orthorhombic Sc$_3$Pd [Pnma] by r2SCAN meta-GGA => Sc 3d partial density of states at the Fermi level per eV per Sc atom 1.21, Pd 4d partial density of states at the Fermi level per eV per Pd atom 0.15
triclinic MgGa$_4$Sn [P$\bar{1}$] by r2SCAN meta-GGA => Ga 4s partial density of states at the Fermi level per eV per Ga atom 0.075, Ga 4p partial density of states at the Fermi level per eV per Ga atom 0.25, Sn 5s partial density of states at the Fermi level per eV per Sn atom 0.071, Sn 5p partial density of states at the Fermi level per eV per Sn atom 0.37
monoclinic Co$_5$Si [C2/m] by r2SCAN meta-GGA => magnetic moment 1.39 Bohr magnetons per atom
Rb2RuCl5 [P4/mmm] by r2SCAN+rVV10 => nearest-neighbour Ru–Cl distance 2.36 Å, nearest-neighbour Rb–Cl distance 3.44 Å
orthorhombic Y$_3$CuAu$_3$ [Imm2] by r2SCAN meta-GGA => real part of the dielectric constant at a wavelength of 633 nm -11, absorptive part ε$_2$ of the complex permittivity for 633 nm light 14
TiNi15Al4 [P4/mmm] by r2SCAN meta-GGA => titanium site moment -0.10 Bohr magnetons
cubic Li$_4$SrCu$_3$F$_{12}$ [Im$\bar{3}$] by r2SCAN meta-GGA => energy offset of the next same-spin conduction band 0.00 eV, absolute energy difference between the majority- and minority-spin conduction band edges 3.34 eV, m$_h$ 34 m_0, m$_h$* (DOS) 19 m_0, hole effective density of states (Nv) at 300 K 2.1e+21 cm⁻³, energy separation to the next valence band of the same spin 0.00 eV
MgPt4 [Imma] by r2SCAN meta-GGA => resistivity–mean free path product along the worst axis 17.8 ×10⁻¹⁶ Ω m²
PrAl2Si2 [P-3m1] by r2SCAN meta-GGA => average QTAIM atomic volume of Pr 21.8 Å³, average QTAIM atomic volume of Al 8.7 Å³, average QTAIM atomic volume of Si 33.7 Å³
rhombohedral AgIrTe$_2$ [R$\bar{3}$m] by r2SCAN+rVV10 => E$_f$ -0.10 eV atom⁻¹
hexagonal TiRhSn [P6$_3$/mmc] by r2SCAN meta-GGA => DOS(E$_F$) (with SOC) 0.49 per eV per atom
cubic Cs$_2$NaCuCl$_6$ [Fm$\bar{3}$m] by r2SCAN+rVV10 => m$_e$* (DOS) 1.6 m_0, effective density of states in the conduction band at 300 K 4.9e+19 cm⁻³, energy offset of the next same-spin conduction band 0.23 eV, m$_h$ 2.5 m_0, m$_h$* (DOS) 4.4 m_0, hole effective density of states (Nv) at 300 K 2.3e+20 cm⁻³
CrNiP [Pnma] by r2SCAN meta-GGA => compression modulus 172 GPa
rhombohedral Cu$_6$Si [R$\bar{3}$m] by r2SCAN meta-GGA => R at λ = 450 nm 50 %, R at λ = 550 nm 54 %, R at λ = 633 nm 61 %, R at λ = 650 nm 67 %
tetragonal ScMg$_3$Ag$_4$ [P4/mmm] by r2SCAN meta-GGA => real part of the dielectric constant at a wavelength of 633 nm -8.5, absorptive part ε$_2$ of the complex permittivity for 633 nm light 16
Y4PSe3 [I4/mmm] by r2SCAN meta-GGA => ε″ (interband, 3 eV) 2.0, ε″ (interband, 5 eV) 7.7